Simulation summary

Q: What does r2SCAN+rVV10 give for Ca$_{4}$SbBr$_{5}$ in C2/m, monoclinic?
A: The net spin moment is 0.00 μB per atom.

Q: What does r2SCAN+rVV10 give for the (010) surface of In5As3S3 in Pmm2?
A: The γ$_{surf}$ is 0.67 J m⁻².